Computed values

compound; space group; theory; result
AuSbTe₃; R3̄m, no. 166; r2SCAN+rVV10; "crystal density 8.14 g cm⁻³; E_compound − E_competing phases 40 meV/atom; atomisation energy per atom 2.89 eV/atom; D(EF) 0.42 per eV per atom"
SrCdAlF₇; Pnma, no. 62; r²SCAN; ΔEf -3.57 eV/atom